Simulation summary

- In1 O8 Rb1 W2 (space group P$\bar{3}$m1): r2SCAN meta-GGA computed band gap E$_g$ 5.24 eV